{"formula": "amorphous SiO2 film surface carrying 4.1 fluorine atoms per nm²", "case": "ligand transfer F* + B(CH3)3 → CH3* + BF(CH3)2, which hands CH3 to a top Si atom (originally bonded to 3 O and 1 F), surface unit cell of 1.45 nm²", "xc": "ωB97M-V//r2SCAN+rVV10 with a CCSD(T) cluster correction", "remark": "r2SCAN+rVV10 missed its lab check on barriers; one patch of a glass that a learned potential made; the surface is metastable, as it has a lower form", "energy barrier from the adsorbed state [eV]": 2.19, "TS energy relative to separated reactants [eV]": 1.70, "reverse barrier from the adsorbed products [eV]": 2.32, "max_(i<j) (Ej − Ei) along the reaction path, including desorption [eV]": 2.19}